Calculated properties

face-centered cubic Pd, neutral interstitial Pd (Pd_i), 27 atoms per supercell, pure elements as reference
functional: MACE-MPA-0 (machine-learned potential)
formation enthalpy: 5.54 eV